Simulation summary

Crystal & Case & Method & Remark & Thermochemical threshold energy at 0 K [eV] \\
\hline
reaction CrO2(OH)(g) + e⁻ → CrO(OH)(g) + O⁻(g) & - & PBE0-D3(BJ)//ωB97X-D3(BJ) & not checked against measurements & 3.02 \\
ScCl2(CO)⁺ + Cl + 2e⁻ channel in electron ionization of gaseous ScCl3(CO) & - & B2GP-PLYP-D3(BJ)//ωB97X-D3(BJ) & not checked against measurements & 11.94 \\
the gas-phase dissociative electron attachment e⁻ + PhEt → CH2Ph + CH3⁻ & parent molecule: ethylbenzene & r2SCAN-D4//ωB97X-D3(BJ) & not checked against measurements & 3.02 \\
the gas-phase dissociative ionization e⁻ + SnH2(NHMe2) → SnH(NHMe2)⁺ + H + 2 e⁻ & - & PBE0-D3(BJ)//ωB97X-D3(BJ) & not checked against measurements & 8.60 \\
the gas-phase dissociative ionization e⁻ + Ta(NtBu)(NH2) → Ta(NH2) + NtBu⁺ (rearranged) + 2 e⁻ & - & PBE0-D3(BJ)//ωB97X-D3(BJ) & not checked against measurements & 11.72 \\
gas-phase ion-pair formation e⁻ + AlMe3(NCMe) → AlMe3⁻ + MeCN⁺ + e⁻ & NCMe: acetonitrile & PBE0-D3(BJ)//ωB97X-D3(BJ) & not checked against measurements & 12.52 \\
reaction SiFClI(g) + e⁻ → SiClI(g) + F⁻(g) & - & ωB97M-V//ωB97X-D3(BJ) & not checked against measurements & 1.22 \\
gas-phase ion-pair formation e⁻ + SnCl2(SMe2) → SnCl(SMe2)⁺ + Cl⁻ + e⁻ & - & PBE0-D3(BJ)//ωB97X-D3(BJ) & not checked against measurements & 6.66 \\
electron-induced dipolar dissociation of gaseous MoOF into O⁻ and MoF⁺ & - & r2SCAN-D4//ωB97X-D3(BJ) & not checked against measurements & 13.29 \\
electron-induced dipolar dissociation of gaseous HfCl4(NH3) into Cl⁻ and HfCl3(NH3)⁺ & - & PBE0-D3(BJ)//ωB97X-D3(BJ) & not checked against measurements & 7.43 \\
gas-phase ion-pair formation e⁻ + SiH2(OSiMe3) → SiH(OSiMe3)⁺ + H⁻ + e⁻ & - & CCSD(T)//ωB97X-D3(BJ) & not checked against measurements & 9.72 \\
the gas-phase dissociative ionization e⁻ + RuOCl3 → RuCl3⁺ + O + 2 e⁻ & - & CCSD(T)//ωB97X-D3(BJ) & not checked against measurements; some of this molecule's thresholds have a large triples correction & 13.76 \\
gas-phase dissociative electron attachment e⁻ + Zr(OiPr) → Zr + OiPr⁻ & - & B2GP-PLYP-D3(BJ)//ωB97X-D3(BJ) & not checked against measurements; spin-contaminated; an atom's spin-orbit lowering may be too small & 3.18 \\
H⁺ fragment ion production via e⁻ + AsH2 → AsH + H⁺ + 2e⁻ in the gas phase & - & CCSD(T)//ωB97X-D3(BJ) & not checked against measurements & 16.50 \\
dissociative attachment of a free electron to NbF5 (gas phase, products NbF4⁻ and F) & - & B2GP-PLYP-D3(BJ)//ωB97X-D3(BJ) & not checked against measurements & 3.72 \\
reaction HfCl3Br(g) + e⁻ → HfCl2Br(g) + Cl⁻(g) & - & PBE0-D3(BJ)//ωB97X-D3(BJ) & not checked against measurements & 1.66 \\
the gas-phase dissociative electron attachment e⁻ + C2H6 → C2H5⁻ + H & parent molecule: ethane & ωB97M-V//ωB97X-D3(BJ) & not checked against measurements & 4.51 \\
gas-phase dissociative ionization e⁻ + GaMe(OEt) → GaMe⁺ + OEt + 2 e⁻ & - & r2SCAN-D4//ωB97X-D3(BJ) & not checked against measurements; a structure keeps a stray imaginary mode & 10.06 \\
F⁺ fragment ion production via e⁻ + MnOF → MnO + F⁺ + 2e⁻ in the gas phase & - & PBE0-D3(BJ)//ωB97X-D3(BJ) & not checked against measurements & 22.15 \\
gas-phase dissociative ionization e⁻ + MoO(Me-amd) → MoO + Me-amd⁺ (rearranged) + 2 e⁻ & Me-amd: N,N'-dimethylacetamidinato & PBE0-D3(BJ)//ωB97X-D3(BJ) & not checked against measurements & 12.68 \\
the gas-phase dissociative ionization e⁻ + SiEt(OMe)2 → SiEt(OMe) + OCH3⁺ (rearranged) + 2 e⁻ & - & CCSD(T)//ωB97X-D3(BJ) & not checked against measurements & 10.51 \\
gas-phase ion-pair process e⁻ + SiCl(SH) → SiCl⁺ + SH⁻ + e⁻ & - & B2GP-PLYP-D3(BJ)//ωB97X-D3(BJ) & not checked against measurements & 8.69 \\
the gas-phase dissociative electron attachment e⁻ + MoS2 → MoS⁻ + S & - & r2SCAN-D4//ωB97X-D3(BJ) & not checked against measurements & 3.17 \\
gas-phase ion-pair formation e⁻ + Si(OMe)3(StBu) → Si(OMe)3⁺ + StBu⁻ + e⁻ & - & PBE0-D3(BJ)//ωB97X-D3(BJ) & not checked against measurements & 8.19 \\